DFT results

## orthorhombic Zn6Ba5 (Cmmm)
r2SCAN+rVV10 results
D_calc: 5.04 g/cm^3
energy above the lowest-energy combination of other phases: 34 meV per atom
atomisation energy per atom: 2.09 eV per atom
electronic density of states at the Fermi level N(EF): 0.90 per eV per atom

## hexagonal BaGeTeO6 (P-6c2)
r2SCAN+rVV10 results
heat of formation: -2.0 eV per atom

## monoclinic AlTeI (P2_1/c)
HSE results
calculated smallest direct gap: 3.52 eV
calculated energy gap including spin-orbit interaction: 3.11 eV
D_calc: 3.89 g/cm^3
energy above the lowest-energy combination of other phases: -19 meV per atom

## monoclinic Pd7Te3 (C2/m)
r²SCAN results
heat of formation: -0.2 eV per atom

## Zr3Mn8Al (P3m1)
r²SCAN results
elongation of the crystal's equilibrium form: 1.06
flatness of the crystal's equilibrium form: 1
fraction of the Wulff shape covered by the predominant {hkl} family: 38 %
Wulff-averaged surface energy: 1.81 J/m²
formation energy ΔEf for a 5 nm crystallite: 0.067 eV per atom
equilibrium morphology sphericity: 0.96

## tetragonal Y4As2O (I4/mmm)
r²SCAN results
D_calc: 5.65 g/cm^3
energy above the lowest-energy combination of other phases: 262 meV per atom
atomisation energy per atom: 5.28 eV per atom
electronic density of states at the Fermi level N(EF): 0.46 per eV per atom

## ZrGa3 (I4/mmm)
r²SCAN results
heat of formation: -0.5 eV per atom

## BaSn3O4 (P-62c), interstitial Zn
r2SCAN, against HSE06's band edges results
donor depth below Ec: 1.46 eV
depth of the defect's deepest level from the nearer band edge: 1.11 eV

## cubic AlTaCo2 (Fm-3m)
r²SCAN results
heat of formation: -0.5 eV per atom

## hexagonal Ag3Ca3GeP2 (P-62m)
r²SCAN results
heat of formation: -0.8 eV per atom

## wolframite-type MnMoO4 (P2/c)
r2SCAN+U, with HSE06's ε∞ results
εs: 17
observed: MnMoO4 (C2/m): static permittivity 8.5 (ceramic, microwave frequency)

## orthorhombic HgPd3Ca3 (Cmcm)
r²SCAN results
magnetic moment: 0.0 μB per atom